CAM-B3LYP gives Cd3Mn2SeTe4 (I-4m2) (remark: not the ground state) a theoretical E_g of 3.90 eV. DFT-PBEsol predicts that Mn8N (Fm-3m) (remark: doubtful) has an average volume per atom of 10.1 Å³ per atom. DFT (LDA) predicts that Sc2Al2GeO8 (C2/m) has an orientationally averaged effective hole mass (harmonic average) of 1.681 m_e. DFT (r2SCAN) gives TaPt (P4/nmm) (-3% biaxial strain in the (100) plane) an average volume per atom of 16.4 Å³ per atom. SG4 predicts that Mg3CdS4 (P-4m2) (remark: without LO-TO splitting) has a maximum zone-center phonon frequency (no LO-TO splitting) of 390 cm-1. r2SCAN+D3(BJ) gives Zr3Ti3Te4 (Amm2) (+2% uniaxial strain along [100], other dimensions held) (remark: doubtful) a density of states within about 0.2 eV of the Fermi energy of 0.467 states/eV per atom. DFT (LDA) gives ZnZr2N (R-3m) a density of states within about 0.2 eV of the Fermi energy of 0.586 states/eV per atom and a mean magnitude of the group velocity on the Fermi surface of 3.413 10⁵ m/s. rigid-ion Morse (force field) predicts that cuprite cuprous oxide (+3% shear strain between [110] and [001]) has a frequency of the lowest Γ-point optical mode (negative values denote imaginary frequencies) of -37.69 cm-1. CAM-B3LYP gives Sr2LaTaO6 (R-3) an average volume per atom of 15.3 Å³ per atom. AM05 predicts that Ti6Ru2Zn3Cd (I4mm) has a theoretical E_g of 0.00 eV. DFT-PBEsol predicts that MgAg2SiTe4 (I-42m) (remark: doubtful) has an average high-frequency dielectric constant of 9.949 and a direction-averaged n(0) of 3.154. PBEsol+U predicts that GaVO4 (F-43m) has a frequency of the lowest Γ-point optical mode (negative values denote imaginary frequencies) of -79.25 cm-1. MACE-MPA-0 (machine-learned potential) predicts that InGaSb2 (C222) has a modulus of rigidity (Hill average) of 16.86 GPa, a Young's modulus (Voigt–Reuss–Hill average) of 45.22 GPa, a Voigt-Reuss-Hill Poisson ratio ν_VRH of 0.341, an aggregate compressional wave velocity V_P of 3.204 km/s, a transverse acoustic velocity v_T in polycrystalline form of 1.573 km/s and a Debye temperature derived from elastic moduli of 177.4 K. DFT (r2SCAN) gives SrLa2O4 (Cmcm) a mass density of 5.856 g/cm³, a ⟨d_NN⟩ of 2.415 Å, a lattice parameter a of 3.558 Å, a unit-cell edge length b of 11.90 Å, a cell length c of 11.51 Å and an average La-site bond length (6 nearest neighbors) of 2.454 Å. TPSS gives GaAl2BN4 (P3m1) a theoretical lowest direct bandgap of 3.371 eV. DFT-PBEsol predicts that CaZnO2 (R-3m) (remark: without LO-TO splitting) has a maximum zone-center phonon frequency (no LO-TO splitting) of 761 cm-1.